Relaxed structures from a DFT study of interstitial Li at the P core of the 90° Shockley partial in GaP (F-43m)

They can include metastable forms and reference structures, such as a clean host or a free molecule. Learned potentials proposed many of the starting structures, and made any amorphous part.

The defect in the dipole's cell (Ga288LiP288, charge -3), relaxed in r2SCAN:
577
Lattice="18.8726 -18.9398 0.0166 21.1277 18.9398 -0.0294 0 0 15.4207" pbc="T T T"
P 19.632 -16.184 0.015
Ga 21.832 -15.382 0.015
P 15.038 -13.063 0.014
P 21.74 -13.018 0.008
Ga 17.269 -12.254 0.012
P 10.548 -9.89 0.017
P 17.258 -9.88 0.008
Ga 19.49 -9.085 0.005
P 19.532 -6.72 0.006
Ga 28.355 -5.965 0.003
Ga 8.269 -5.879 0.015
Ga 21.761 -5.92 0.001
P 21.874 -3.559 0.002
P 28.399 -3.632 -0.003
P 8.184 -3.517 0.014
Ga 3.665 -2.752 0.013
Ga 17.489 -2.765 0
Ga 24.102 -2.754 -0.006
P 17.816 -0.414 0
P 24.35 -0.396 0
Ga 1.073 0.391 0.016
Ga 7.602 0.396 0.047
P 34.003 2.639 -0.002
P 27.003 2.746 0.004
P 20.319 2.753 -0.004
Ga 36.237 3.494 -0.011
Ga 15.999 3.61 -0.003
Ga 22.56 3.557 -0.002
P 22.674 5.92 -0.005
P 29.389 5.87 0.024
P 16.07 5.951 -0.001
Ga 31.655 6.638 -0.002
Ga 18.278 6.719 -0.007
Ga 24.915 6.709 0.001
P 18.301 9.067 -0.005
P 24.952 9.076 -0.005
Ga 13.876 9.837 0.008
Ga 20.507 9.872 -0.011
Ga 27.19 9.867 0.004
P 13.858 12.177 0.04
P 20.472 12.228 -0.016
P 27.168 12.237 -0.009
Ga 16.069 12.935 0.028
Ga 22.684 13.024 -0.015
P 22.582 15.38 -0.022
Ga 18.132 16.181 0.007
P 34.874 -3.685 0.086
Ga 30.572 -2.802 0.102
P 3.325 -0.397 0.069
P 36.737 -0.405 0.063
Ga 34.393 0.273 0.147
Ga 29.32 3.477 0.051
P 30.833 -0.5 0.173
Ga 13.383 0.591 0.234
Ga 11.161 0.591 1.296
P 11.773 -3.434 1.788
P 10.547 2.837 1.825
P 16.311 -16.19 1.943
Ga 18.519 -15.383 1.942
P 18.418 -13.02 1.937
P 25.039 -12.973 1.912
Ga 13.892 -12.284 1.943
Ga 20.633 -12.229 1.934
P 13.899 -9.887 1.933
P 20.606 -9.867 1.931
P 27.22 -9.845 1.909
Ga 16.142 -9.085 1.938
Ga 22.82 -9.067 1.929
Ga 29.444 -9.111 1.918
Ga 9.438 -9.042 1.946
P 29.439 -6.782 1.917
P 16.187 -6.708 1.941
P 22.851 -6.711 1.927
P 9.452 -6.64 1.936
Ga 18.434 -5.923 1.936
Ga 25.07 -5.928 1.92
Ga 11.71 -5.825 1.872
P 18.557 -3.558 1.942
P 25.154 -3.571 1.919
P 4.838 -3.524 1.948
Ga 20.804 -2.756 1.932
Ga 27.371 -2.798 1.912
Ga 14.121 -2.703 1.904
P 21.068 -0.399 1.942
P 27.606 -0.44 1.881
Ga 23.306 0.414 1.927
Ga 37.846 0.39 1.931
P 4.071 2.767 1.924
P 17.031 2.755 1.924
P 23.651 2.765 1.933
Ga 32.827 3.367 1.939
Ga 25.932 3.544 1.944
Ga 6.237 3.618 1.89
Ga 19.246 3.55 1.928
Ga 12.709 3.679 1.895
P 32.778 5.8 1.923
P 19.356 5.91 1.922
P 26.03 5.916 1.934
P 12.758 6.006 1.918
Ga 14.975 6.726 1.923
Ga 21.575 6.716 1.923
Ga 8.366 6.757 1.871
P 14.986 9.066 1.93
P 21.614 9.079 1.918
P 28.327 9.071 1.933
Ga 17.199 9.831 1.931
Ga 23.839 9.879 1.921
P 17.178 12.169 1.942
P 23.818 12.243 1.916
Ga 19.363 13.007 1.919
Ga 26.045 13.051 1.92
P 19.269 15.357 1.913
Ga 21.453 16.167 1.913
P 21.192 18.527 1.927
Ga 31.626 -5.963 1.983
P 31.596 -3.627 2.042
Ga 33.768 -2.756 1.97
Ga 7.067 -2.681 1.979
P 33.3 -0.485 2.033
P 14.628 -0.387 1.977
Ga 4.466 0.411 1.981
Ga 16.823 0.391 1.953
P 30.461 2.637 1.99
Ga 28.295 6.677 1.958
P 6.754 -0.323 2.099
Ga 29.857 0.315 2.112
P 11.314 -0.35 3.52
Ga 34.569 0.343 3.738
Ga 26.118 -9.096 3.842
P 26.121 -6.759 3.847
P 12.811 -6.642 3.834
Ga 28.344 -6.061 3.842
P 28.342 -3.747 3.824
Ga 24.116 -2.76 3.847
Ga 10.757 -2.645 3.768
P 24.366 -0.403 3.85
Ga 26.589 0.374 3.784
P 34.087 2.705 3.85
P 13.732 2.767 3.812
P 7.279 2.896 3.84
Ga 15.941 3.544 3.844
Ga 36.301 3.546 3.837
Ga 9.474 3.67 3.77
P 16.04 5.903 3.847
P 9.465 6.009 3.793
Ga 18.256 6.685 3.85
Ga 31.673 6.656 3.848
Ga 11.67 6.763 3.843
P 11.667 9.096 3.845
P 24.972 9.101 3.847
Ga 20.5 9.855 3.847
Ga 27.215 9.91 3.85
P 20.475 12.211 3.844
P 27.223 12.297 3.842
Ga 22.682 13.014 3.844
P 22.582 15.37 3.841
Ga 18.166 16.166 3.839
P 19.648 -16.175 3.872
Ga 21.848 -15.376 3.871
P 15.071 -13.025 3.867
P 21.742 -13.017 3.863
Ga 17.298 -12.233 3.865
Ga 23.945 -12.221 3.854
P 10.554 -9.878 3.87
P 17.276 -9.866 3.862
P 23.909 -9.869 3.854
Ga 19.504 -9.077 3.86
Ga 12.787 -9.04 3.853
P 19.545 -6.714 3.859
Ga 15.076 -5.882 3.867
Ga 21.771 -5.914 3.855
Ga 8.342 -5.775 3.869
P 21.887 -3.556 3.855
P 34.876 -3.622 3.857
P 15.172 -3.51 3.877
P 8.367 -3.36 3.874
Ga 3.655 -2.759 3.869
Ga 17.462 -2.746 3.87
P 3.344 -0.4 3.875
P 17.792 -0.396 3.928
P 36.813 -0.414 3.858
Ga 1.12 0.405 3.864
Ga 13.521 0.387 3.886
Ga 20.036 0.4 3.894
P 27.055 2.716 3.868
P 20.324 2.756 3.858
Ga 29.407 3.432 3.93
Ga 22.562 3.565 3.856
P 29.417 5.842 3.894
P 22.681 5.931 3.851
Ga 24.922 6.728 3.853
P 18.294 9.036 3.851
Ga 13.886 9.838 3.855
P 13.872 12.173 3.866
Ga 16.066 12.977 3.852
Ga 30.478 -2.896 3.988
Ga 7.742 0.591 4.097
P 29.924 -0.595 4.48
Ga 9.955 0.586 5.164
P 27.874 -0.581 5.509
Ga 27.378 -2.882 5.741
P 33.562 -0.445 5.669
P 10.518 2.835 5.681
Ga 12.718 3.589 5.747
Ga 8.37 6.75 5.737
P 16.318 -16.18 5.804
Ga 18.531 -15.381 5.804
P 18.422 -13.016 5.797
P 25.039 -12.97 5.796
Ga 13.942 -12.225 5.791
Ga 20.638 -12.227 5.794
P 20.608 -9.864 5.79
P 13.923 -9.847 5.78
P 27.223 -9.846 5.771
Ga 16.164 -9.066 5.788
Ga 22.822 -9.067 5.781
Ga 29.44 -9.093 5.792
Ga 9.439 -9.037 5.795
P 29.441 -6.759 5.793
P 16.206 -6.699 5.783
P 22.854 -6.711 5.783
P 9.45 -6.638 5.797
Ga 31.655 -6.018 5.815
Ga 18.451 -5.917 5.787
Ga 25.075 -5.94 5.778
Ga 11.706 -5.824 5.78
P 18.579 -3.556 5.785
P 25.156 -3.587 5.776
P 4.821 -3.55 5.787
P 11.758 -3.431 5.778
Ga 20.828 -2.754 5.787
Ga 33.777 -2.812 5.758
Ga 7.035 -2.696 5.785
Ga 14.076 -2.681 5.826
P 21.136 -0.401 5.799
Ga 4.327 0.407 5.829
Ga 16.655 0.402 5.843
Ga 23.371 0.416 5.789
Ga 37.847 0.403 5.769
P 4.065 2.774 5.79
P 17.004 2.755 5.782
P 23.665 2.771 5.78
Ga 19.231 3.541 5.778
Ga 32.947 3.519 5.785
Ga 6.241 3.622 5.791
Ga 25.938 3.552 5.765
P 12.747 5.944 5.759
P 19.35 5.901 5.776
P 26.033 5.923 5.777
P 32.841 5.898 5.778
Ga 14.96 6.702 5.772
Ga 21.569 6.711 5.774
Ga 28.293 6.699 5.789
P 14.981 9.046 5.776
P 21.613 9.071 5.773
P 28.325 9.085 5.778
Ga 17.192 9.827 5.77
Ga 23.836 9.869 5.772
P 17.174 12.171 5.763
P 23.815 12.23 5.769
Ga 19.365 13.002 5.77
Ga 26.038 13.034 5.765
P 19.276 15.357 5.764
Ga 21.463 16.175 5.771
P 21.217 18.542 5.78
P 31.633 -3.684 5.851
P 6.509 -0.379 5.857
P 14.365 -0.326 5.948
P 30.699 2.685 5.861
Ga 31.379 0.374 6.049
P 9.804 -0.37 7.371
Ga 10.407 -2.666 7.619
P 24.551 -0.396 7.644
Ga 34.576 0.348 7.591
Ga 26.88 0.391 7.606
Ga 9.489 3.64 7.626
P 19.647 -16.175 7.738
Ga 21.845 -15.372 7.734
P 15.067 -13.021 7.725
P 21.749 -13.007 7.724
Ga 17.296 -12.229 7.727
Ga 23.943 -12.178 7.713
P 10.556 -9.863 7.727
P 17.275 -9.859 7.721
P 23.923 -9.828 7.711
Ga 12.798 -9.06 7.712
Ga 19.506 -9.07 7.719
Ga 26.14 -9.052 7.699
P 12.84 -6.678 7.69
P 19.55 -6.705 7.718
P 26.168 -6.7 7.708
Ga 8.27 -5.877 7.727
Ga 15.098 -5.906 7.713
Ga 21.782 -5.908 7.715
Ga 28.389 -5.937 7.719
P 34.875 -3.658 7.667
P 28.451 -3.577 7.711
P 8.185 -3.515 7.728
P 15.224 -3.544 7.709
P 21.911 -3.544 7.714
Ga 3.681 -2.752 7.73
Ga 17.492 -2.759 7.714
Ga 24.151 -2.744 7.706
P 17.818 -0.408 7.713
P 36.796 -0.426 7.678
Ga 20.049 0.401 7.703
P 27.104 2.747 7.66
P 34.081 2.699 7.72
P 7.331 2.783 7.698
P 20.318 2.757 7.706
P 13.803 2.891 7.702
Ga 29.424 3.483 7.727
Ga 36.304 3.548 7.711
Ga 15.993 3.614 7.708
Ga 22.558 3.564 7.699
P 22.672 5.926 7.703
P 29.422 5.876 7.706
P 9.458 5.981 7.66
P 16.066 5.954 7.706
Ga 11.668 6.732 7.686
Ga 18.276 6.714 7.701
Ga 24.913 6.713 7.701
Ga 31.676 6.676 7.703
P 11.666 9.07 7.696
P 18.305 9.059 7.697
P 24.953 9.079 7.702
Ga 13.886 9.811 7.706
Ga 20.51 9.867 7.701
Ga 27.189 9.875 7.704
P 13.872 12.145 7.721
P 20.483 12.221 7.698
P 27.169 12.243 7.7
Ga 16.07 12.941 7.681
Ga 22.693 13.021 7.698
P 22.6 15.377 7.696
Ga 18.159 16.148 7.686
Ga 30.689 -2.896 7.836
P 3.362 -0.395 7.793
Ga 1.13 0.405 7.753
Ga 7.604 0.397 7.764
Ga 13.378 0.593 7.948
P 31.301 -0.608 8.246
Ga 11.159 0.591 9.009
P 33.325 -0.635 9.302
P 11.773 -3.432 9.502
P 10.545 2.837 9.537
P 25.04 -12.97 9.627
P 13.903 -9.881 9.646
P 20.613 -9.86 9.645
P 27.217 -9.841 9.625
Ga 22.829 -9.056 9.643
Ga 29.434 -9.105 9.638
P 29.431 -6.771 9.648
P 22.871 -6.698 9.641
P 9.453 -6.636 9.649
Ga 18.441 -5.918 9.646
Ga 25.093 -5.906 9.637
Ga 11.711 -5.822 9.587
P 18.571 -3.552 9.649
P 25.203 -3.547 9.636
Ga 33.774 -2.949 9.594
Ga 14.121 -2.701 9.616
Ga 20.823 -2.749 9.636
P 21.132 -0.395 9.62
P 27.751 -0.419 9.611
Ga 23.405 0.406 9.576
Ga 37.818 0.385 9.612
P 4.074 2.768 9.643
P 17.029 2.76 9.634
P 23.673 2.764 9.61
Ga 32.807 3.402 9.636
Ga 25.951 3.534 9.603
Ga 6.239 3.621 9.606
Ga 19.244 3.555 9.636
Ga 12.708 3.678 9.607
P 32.782 5.821 9.627
P 19.354 5.915 9.633
P 26.038 5.911 9.616
P 12.758 6.004 9.63
Ga 14.975 6.723 9.635
Ga 21.574 6.718 9.633
Ga 28.295 6.694 9.634
Ga 8.365 6.76 9.585
P 14.986 9.06 9.641
P 21.613 9.08 9.633
P 28.326 9.082 9.628
Ga 17.199 9.825 9.622
Ga 23.839 9.877 9.632
P 17.178 12.163 9.607
P 23.818 12.241 9.632
Ga 19.362 13.003 9.623
Ga 26.046 13.049 9.634
P 19.265 15.355 9.616
Ga 21.45 16.167 9.615
P 21.172 18.527 9.614
P 16.312 -16.192 9.659
Ga 18.522 -15.381 9.665
P 18.419 -13.018 9.655
Ga 13.897 -12.276 9.655
Ga 20.636 -12.224 9.651
Ga 16.146 -9.081 9.651
Ga 9.44 -9.036 9.66
P 16.193 -6.704 9.653
Ga 31.653 -6.083 9.687
P 4.839 -3.526 9.667
Ga 27.433 -2.773 9.653
Ga 7.068 -2.681 9.696
P 14.627 -0.385 9.688
Ga 4.473 0.412 9.711
Ga 16.82 0.396 9.662
P 30.452 2.697 9.701
P 31.628 -3.776 9.753
P 6.758 -0.323 9.819
Ga 29.968 0.368 9.891
P 11.313 -0.349 11.233
P 36.638 -0.41 11.427
Ga 34.182 0.276 11.429
P 12.811 -6.648 11.546
P 34.893 -3.701 11.511
Ga 10.757 -2.644 11.481
P 24.396 -0.393 11.531
Ga 26.63 0.412 11.513
P 13.735 2.767 11.523
Ga 22.576 3.556 11.548
Ga 9.475 3.668 11.482
P 9.464 6.007 11.504
Ga 16.078 12.915 11.532
Ga 18.141 16.19 11.525
P 19.642 -16.181 11.589
Ga 21.844 -15.376 11.587
P 15.031 -13.08 11.577
P 21.744 -13.014 11.577
Ga 17.266 -12.263 11.58
Ga 23.947 -12.209 11.568
P 10.552 -9.885 11.583
P 17.261 -9.889 11.573
P 23.921 -9.852 11.567
Ga 19.493 -9.088 11.571
Ga 26.132 -9.062 11.558
Ga 12.783 -9.048 11.568
P 19.544 -6.721 11.568
P 26.155 -6.713 11.566
Ga 28.372 -5.953 11.576
Ga 15.075 -5.885 11.578
Ga 21.772 -5.913 11.564
Ga 8.341 -5.777 11.583
P 21.898 -3.553 11.56
P 28.431 -3.612 11.585
P 15.174 -3.512 11.585
P 8.366 -3.362 11.589
Ga 3.64 -2.761 11.582
Ga 30.62 -2.794 11.647
Ga 17.465 -2.746 11.573
Ga 24.131 -2.749 11.557
P 3.311 -0.402 11.586
P 17.808 -0.396 11.622
Ga 1.071 0.393 11.58
Ga 13.521 0.387 11.597
Ga 20.061 0.398 11.571
P 33.966 2.644 11.558
P 20.333 2.756 11.557
P 27.017 2.757 11.555
P 7.281 2.895 11.553
Ga 15.943 3.547 11.557
Ga 29.322 3.521 11.618
Ga 36.232 3.473 11.552
P 16.04 5.907 11.562
P 22.687 5.924 11.553
P 29.389 5.898 11.579
Ga 31.66 6.646 11.565
Ga 18.254 6.694 11.561
Ga 24.93 6.716 11.55
Ga 11.668 6.759 11.555
P 18.286 9.049 11.56
P 11.664 9.09 11.556
P 24.974 9.092 11.553
Ga 13.888 9.812 11.579
Ga 20.494 9.86 11.56
Ga 27.215 9.903 11.558
P 13.878 12.139 11.6
P 20.461 12.218 11.559
P 27.223 12.292 11.554
Ga 22.672 13.016 11.555
P 22.563 15.372 11.554
P 30.967 -0.492 11.754
Ga 7.742 0.59 11.815
Ga 9.955 0.586 12.878
Ga 37.66 0.339 13.447
P 10.521 2.834 13.392
Ga 8.371 6.754 13.445
P 16.267 -16.218 13.508
Ga 18.488 -15.409 13.509
P 18.401 -13.039 13.507
P 25.039 -12.969 13.506
Ga 13.879 -12.303 13.504
Ga 20.62 -12.239 13.503
P 13.895 -9.902 13.49
P 20.6 -9.873 13.499
P 27.226 -9.84 13.481
Ga 16.138 -9.098 13.498
Ga 22.816 -9.066 13.491
Ga 29.441 -9.08 13.496
Ga 9.438 -9.046 13.51
P 16.193 -6.723 13.491
P 22.851 -6.708 13.493
P 29.448 -6.744 13.503
P 9.45 -6.644 13.508
Ga 31.662 -5.994 13.54
Ga 18.438 -5.931 13.493
Ga 25.071 -5.916 13.49
Ga 11.706 -5.828 13.491
P 4.814 -3.554 13.497
P 18.569 -3.567 13.488
P 25.163 -3.561 13.491
P 11.76 -3.434 13.488
Ga 33.925 -2.984 13.505
Ga 20.817 -2.762 13.486
Ga 27.382 -2.776 13.497
Ga 7.028 -2.697 13.495
Ga 14.079 -2.682 13.534
P 34.334 -0.732 13.478
P 21.119 -0.408 13.489
P 27.575 -0.423 13.464
Ga 4.309 0.401 13.535
Ga 16.668 0.4 13.544
Ga 23.347 0.413 13.471
P 30.392 2.644 13.541
P 4.066 2.771 13.499
P 17.012 2.754 13.49
P 23.651 2.767 13.486
Ga 32.75 3.342 13.509
Ga 19.241 3.54 13.483
Ga 6.24 3.622 13.5
Ga 12.721 3.587 13.458
Ga 25.916 3.557 13.489
P 32.764 5.783 13.489
P 12.749 5.942 13.468
P 19.353 5.904 13.485
P 26.025 5.926 13.489
Ga 14.961 6.704 13.492
Ga 21.576 6.705 13.482
Ga 28.282 6.702 13.511
P 14.98 9.048 13.506
P 21.611 9.068 13.483
P 28.321 9.086 13.494
Ga 17.189 9.837 13.489
Ga 23.837 9.863 13.481
P 17.156 12.183 13.493
P 23.809 12.226 13.478
Ga 19.342 13.024 13.483
Ga 26.034 13.028 13.476
P 19.229 15.381 13.478
Ga 21.423 16.181 13.478
P 21.106 18.538 13.47
P 31.661 -3.657 13.579
P 6.496 -0.381 13.566
Ga 29.805 0.289 13.641
Li 32.081 -1.059 13.745
P 14.375 -0.328 13.654
P 9.803 -0.372 15.08
Ga 10.407 -2.668 15.326
Ga 9.49 3.64 15.334
Ga 23.934 -12.188 15.42
P 23.911 -9.841 15.419
Ga 12.788 -9.079 15.418
Ga 26.126 -9.067 15.407
P 12.836 -6.692 15.397
P 26.142 -6.724 15.413
Ga 15.093 -5.915 15.42
P 15.221 -3.551 15.417
Ga 20.046 0.397 15.408
Ga 26.582 0.403 15.39
P 7.333 2.782 15.405
P 13.807 2.891 15.411
P 9.46 5.982 15.367
Ga 11.67 6.732 15.391
P 11.667 9.068 15.397
